Computed values

## self-trapped holes (a peroxide at charge +2) in amorphous InGaZnO4, on atoms within a few Å of an O site at the top of the valence band, originally bonded to Ga at 1.79 Å, Zn at 1.90 Å, Zn at 2.05 Å
HISS results
remark: a learned potential made the glass; not checked against measurements, and a related check on crystals missed; a single hole may be bound too weakly; one site in one model
transition level ε(2+/+) measured down from the CBM: 1.78 eV
transition level ε(+/0) measured down from the CBM: 2.27 eV
transition level ε(2+/+) measured from the VBM: 1.49 eV
transition level ε(+/0) measured from the VBM: 1.00 eV

## Mo(CH2CHCH2)(CO)* → Mo(CO)* + CH2CHCH2* on Mo(321)
optB88-vdW//rev-vdW-DF2 results
remark: the same calculation in rev-vdW-DF2 missed its lab check
activation energy from the adsorbed reactant: 0.64 eV

## OH-terminated amorphous SiO2 (4.1 OH nm⁻²), MoO2Cl2 adsorbed on a full inhibitor layer of bis(dimethylamino)dimethylsilane (bound by SiMe2(NMe2)2 + H* → SiC4H12N* + C2H7N; 2.1 per nm²), less one molecule per cell,, lateral cell area: 1.45 nm²
transition-state theory on rev-vdW-DF2//r2SCAN+rVV10 results
remark: not checked against measurements; a better pose may have been missed; one patch of a glass that a learned potential made; the reference layer relaxed to a lower form; the slab has a lower form; with estimated vibrations
log10 k_des (k_des in s⁻¹) for desorption of the intact molecule at 250 °C: 12.5

## bare (0001) face of ruthenium, reaction Ru(EtCp)2 → C14H17Ru* + H* (by C-H scission; Ru(EtCp)2 = bis(ethylcyclopentadienyl)ruthenium) at a full inhibitor layer of 1-hexyne (bound by BuCCH → C6H9* + ½ H2; 6.3 per nm²), lateral cell area: 1.57 nm²
optB88-vdW//r2SCAN+rVV10 results
remark: not checked against measurements; a surface atom is drawn up, over an unknown barrier; from a constrained structure, not a true saddle
transition-state energy relative to the separated reactants: 4.65 eV
activation barrier from the adsorbed state: 5.44 eV
ΔETS, inhibited minus uninhibited surface, each at its best site: 6.33 eV

## adsorbed Al cluster of size n = 2 on Cu(111), lowest-energy structure lying parallel to the surface
r2SCAN+rVV10 results
minimum intra-cluster Al-Al bond length: 2.64 Å
shortest distance to a surface Cu atom: 2.40 Å
cluster charge by Bader (QTAIM) partitioning: 1.52 e
ms of the cluster (Hirshfeld, net): 0.0 Bohr magnetons
cluster adhesion energy referenced to the unrelaxed gas-phase cluster in its supported shape (positive means bound): 5.34 eV

## β-Si3N4 (P63/m), Nb on Si's site, charge +1, no free-carrier scattering, 1e20 defects/cm³
r2SCAN + T-matrix and Boltzmann transport results
remark: this method missed its lab check on dopants that give free carriers; the defect's scattering is probably a little low; this method makes the pure crystal's conductivity far too high
mean defect-induced phonon scattering rate at 2 THz: 2.3 ns⁻¹
mean defect-induced phonon scattering rate at 3 THz: 41 ns⁻¹
mean defect-induced phonon scattering rate at 4 THz: 180 ns⁻¹
mean defect-induced phonon scattering rate at 6 THz: 180 ns⁻¹
mean defect-induced phonon scattering rate at 8 THz: 130 ns⁻¹
mean defect-induced phonon scattering rate at 12 THz: 110 ns⁻¹

## otherwise clean Si(001)-2×1 with an in-plane strain of +3.0%, reaction SiH2* → SiH* + H* (decomposition of an adsorbed fragment; the group's H moves to a surface Si atom that is bonded to its site) bridging neighbouring atoms of two dimers in one row (Si and Si), 2.51 nm² slab cell
r2SCAN+rVV10 results
remark: a bare dimer is flat rather than buckled in some state; on this stretched face a flat dimer may be lower; the reference surface isn't in its lowest form
d(H–Si) at the TS (bond formed): 1.72 Å
d(Si–H) at the TS (bond cleaved): 1.81 Å
lower bound on the imaginary frequency of the transition state: 667 cm⁻¹

## OH-terminated amorphous HfO2 (6.7 OH nm⁻²), reaction O-H* + Hf(NEtMe)4 → O-Hf(NEtMe)3* + HNEtMe (Hf(NEtMe)4 = tetrakis(ethylmethylamido)hafnium) at a full inhibitor layer of butanethiol (bound by BuSH + OH* → C4H9S* + H2O; 3.3 per nm²), lateral cell area: 1.19 nm²
optB88-vdW//r2SCAN+rVV10 results
remark: not checked against measurements; from a constrained structure, not a true saddle; one patch of a glass that a learned potential made
transition-state energy relative to the separated reactants: 0.30 eV
activation barrier from the adsorbed state: 1.49 eV
ΔETS, inhibited minus uninhibited surface, each at its best site: 2.48 eV

## Ni3Si (Pm-3m), V_Ni–H complex, H in 5-fold Ni coordination
r2SCAN+rVV10 on rescaled r2SCAN geometries results
remark: not checked against measurements
ZPE-uncorrected E_bind(H_i–vacancy) with attraction taken as positive: 0.47 eV
H–vacancy binding energy (relative to interstitial H, positive for attraction, with r2SCAN ZPE correction): 0.48 eV